{"compound": "InSb", "space_group": "P3m1", "system": "Sb-site Ge (Ge_Sb), sublattice concentration 1/18", "method": "DFT-r2SCAN", "remark": "doubtful", "energy of substitution [eV]": 0.84}